Simulation summary

- Li2IrGa (space group F-43m), Hg substituting for Ga, 1 in 8: GGA-PBEsol energy of substitution 1.42 eV
- ordered Cd0.5Zn0.5O (space group R-3m), Cl substituting for O, dopant: Cl, 7.14%: r²SCAN density of electronic states g(E) within roughly 0.4 eV on either side of the Fermi level 0.040 states/eV per atom
- cotunnite-type SrH2, K substituting for Sr, 1/8 substitution: GGA-PBEsol (remark: doubtful) total magnetic moment per cell 0.256 Bohr magnetons, maximum spin magnetic moment on a single atom 0.012 Bohr magnetons
- Lu6ZnSnC2 (space group P4/mmm): GGA-PBEsol lattice parameter a 4.684 Å, lattice parameter c 9.380 Å